Calculated properties

Formula & Case & Functional & Remark & Result \\
\hline
amorphous mixed oxide of indium, gallium and zinc in the atomic proportions 1:3:6 & Zn atom (bonded to 4 O at 1.89 to 2.06 Å), sample 6, generated by quenching, no defect introduced & LAK on r²SCAN geometries & such values missed their lab check; a learned potential made the glass & zinc-67 quadrupolar coupling C_Q 31.0 MHz \\
amorphous ternary oxide containing indium and zinc in a mole ratio of 1 to 2 & Zn atom (bonded to 4 O at 1.92 to 2.11 Å), sample 3, generated by quenching, no defect introduced & LAK on r²SCAN geometries & such values missed their lab check; a learned potential made the glass & zinc-67 quadrupolar coupling C_Q -24.1 MHz \\
amorphous ternary oxide containing indium and zinc in a mole ratio of 1 to 1 & Zn atom (bonded to 4 O; 3.31 Å from the defect) at an O vacancy (charge 0; the missing O was bonded to 3 In and 1 Zn; nearest metals Zn at 1.6 Å, In at 2.0 Å, In at 2.0 Å, In at 2.9 Å and In at 3.1 Å) & r²SCAN & such values missed their lab check; a learned potential made the glass; the sign means little, as η is near 1 & zinc-67 quadrupolar coupling C_Q -16.3 MHz; quadrupolar asymmetry 0.91 \\
amorphous ternary oxide containing gallium and zinc in a mole ratio of 1 to 1 & Zn atom (bonded to 3 O and 1 H; to 4 O without the defect; 1.77 Å from the defect) at an O vacancy holding two H (charge +2; as one H on metal and a hydroxyl; the missing O was bonded to 2 Ga and 1 Zn; nearest metals Ga at 1.5 Å, Zn at 2.4 Å, Ga at 2.5 Å, Zn at 3.1 Å and Zn at 3.3 Å) & LAK on r²SCAN geometries & such values missed their lab check; a learned potential made the glass & zinc-67 quadrupolar coupling C_Q 20.9 MHz \\
amorphous In-Ga-Zn oxide (In:Ga:Zn = 1:2:1) & Zn atom (bonded to 4 O; 3.02 Å from the defect) at interstitial H (charge -1; as a hydroxyl; nearest metals In at 2.5 Å, Zn at 2.6 Å, In at 2.7 Å, In at 2.7 Å and Zn at 2.8 Å) & HSE06 on r²SCAN geometries & such values missed their lab check; a learned potential made the glass; it may ionize in a larger cell; metals trap two of the electrons, and in HSE06 such forms are almost never as stable as charge +1; includes a lasting rearrangement of the glass & zinc-67 quadrupolar coupling C_Q -23.1 MHz \\
amorphous ternary oxide containing indium and zinc in a mole ratio of 2 to 1 & Zn atom (bonded to 4 O; 3.32 Å from the defect) at an O vacancy holding one H (charge -1; as H on metal; the missing O was bonded to 3 In; nearest metals In at 1.7 Å, In at 1.9 Å, In at 2.2 Å, In at 3.3 Å and In at 3.7 Å) & r²SCAN & such values missed their lab check; a learned potential made the glass; it may ionize in a larger cell; metals trap two of the electrons, and in HSE06 such forms are almost never as stable as charge +1 & zinc-67 quadrupolar coupling C_Q 20.2 MHz; quadrupolar asymmetry 0.76 \\
amorphous ternary oxide containing indium and zinc in a mole ratio of 1 to 5 & Zn atom (bonded to 4 O at 1.93 to 2.04 Å) (the higher in coupling of 2 such), sample 6, generated by quenching, no defect introduced & LAK on r²SCAN geometries & such values missed their lab check; a learned potential made the glass & zinc-67 quadrupolar coupling C_Q 21.7 MHz \\
amorphous ternary oxide containing gallium and zinc in a mole ratio of 2 to 1 & Zn atom (bonded to 4 O at 1.90 to 1.97 Å), sample 8, generated by quenching, no defect introduced & LAK on r²SCAN geometries & such values missed their lab check; a learned potential made the glass & zinc-67 quadrupolar coupling C_Q 19.3 MHz \\
amorphous In-Ga-Zn oxide (In:Ga:Zn = 10:1:1) & Zn atom (bonded to 5 O; to 4 O without the defect; 3.37 Å from the defect) at an O vacancy holding two H (charge 0; as two H on metals; the missing O was bonded to 3 In and 1 Ga; nearest metals Ga at 1.8 Å, In at 2.3 Å, In at 2.4 Å, In at 2.5 Å and In at 3.6 Å) & LAK on r²SCAN geometries & such values missed their lab check; a learned potential made the glass; includes a lasting rearrangement of the glass & zinc-67 quadrupolar coupling C_Q 12.8 MHz \\
amorphous ternary oxide containing gallium and zinc in a mole ratio of 1 to 2 & Zn atom (bonded to 4 O; 3.38 Å from the defect) at an O vacancy (charge 0; the missing O was bonded to 3 Ga and 1 Zn; nearest metals Ga at 1.6 Å, Ga at 1.7 Å, Ga at 2.1 Å, Zn at 2.4 Å and Ga at 3.1 Å) & HSE06 on r²SCAN geometries & such values missed their lab check; a learned potential made the glass; the sign means little, as η is near 1 & zinc-67 quadrupolar coupling C_Q 19.5 MHz \\
amorphous In-Ga-Zn oxide (In:Ga:Zn = 5:1:6) & Zn atom (bonded to 4 O; 2.27 Å from the defect) at interstitial H (charge -1; as a hydroxyl; nearest metals Zn at 2.3 Å, Zn at 2.4 Å, Zn at 2.5 Å, In at 2.9 Å and Zn at 2.9 Å) & HSE06 on r²SCAN geometries & such values missed their lab check; a learned potential made the glass; it may ionize in a larger cell; metals trap two of the electrons, and in HSE06 such forms are almost never as stable as charge +1; includes a lasting rearrangement of the glass & zinc-67 quadrupolar coupling C_Q 8.3 MHz \\
amorphous In-Ga-Zn oxide (In:Ga:Zn = 1:1:2) & Zn atom (bonded to 4 O; 2.71 Å from the defect) at interstitial H (charge -1; as a hydroxyl; nearest metals Zn at 2.4 Å, Zn at 2.5 Å, Zn at 2.6 Å, Zn at 2.7 Å and In at 2.8 Å) & r²SCAN & such values missed their lab check; a learned potential made the glass; it may ionize in a larger cell; metals trap two of the electrons, and in HSE06 such forms are almost never as stable as charge +1 & zinc-67 quadrupolar coupling C_Q 7.8 MHz; quadrupolar asymmetry 0.60 \\
amorphous InGaZnO4 & Zn atom (bonded to 4 O; to 5 O without the defect; 3.42 Å from the defect) at an O vacancy holding two H (charge 0; as one H on metal and a hydroxyl; the missing O was bonded to 3 In; nearest metals In at 2.0 Å, In at 2.2 Å, In at 2.3 Å, Zn at 3.0 Å and In at 3.2 Å) & HSE06 on r²SCAN geometries & such values missed their lab check; a learned potential made the glass; includes a lasting rearrangement of the glass & zinc-67 quadrupolar coupling C_Q -33.7 MHz \\
amorphous In-Ga-Zn oxide (In:Ga:Zn = 2:1:3) & Zn atom (neighbours O at 1.93, 1.96, 2.00 and 2.01 Å; nearest metal Zn at 2.77 Å; 2.16 Å from the defect) at an O vacancy (charge +2; the missing O was bonded to 2 Ga and 2 Zn; nearest metals Ga at 2.1 Å, Zn at 2.2 Å, Zn at 2.4 Å, Ga at 2.4 Å and Zn at 3.2 Å) & HSE06 on r²SCAN geometries & such values missed their lab check; a learned potential made the glass & zinc-67 quadrupolar coupling C_Q 23.9 MHz; quadrupolar asymmetry 0.30 \\
amorphous Ga-Zn oxide (Ga:Zn = 1:5) & Zn atom (bonded to 4 O at 1.92 to 2.08 Å) (the lower in coupling of 2 such), defect-free, quenched sample 4 & r²SCAN with semicore states & such values missed their lab check; a learned potential made the glass & zinc-67 quadrupolar coupling C_Q -23.4 MHz \\
amorphous mixed oxide of indium, gallium and zinc in the atomic proportions 2:1:1 & Zn atom (bonded to 4 O; 2.37 Å from the defect) at interstitial H (charge -1; as a hydroxyl; nearest metals Zn at 2.4 Å, Zn at 2.4 Å, Ga at 2.8 Å, In at 2.9 Å and Ga at 3.0 Å) & HSE06 on r²SCAN geometries & such values missed their lab check; a learned potential made the glass; it may ionize in a larger cell; metals trap two of the electrons, and in HSE06 such forms are almost never as stable as charge +1 & zinc-67 quadrupolar coupling C_Q 19.1 MHz \\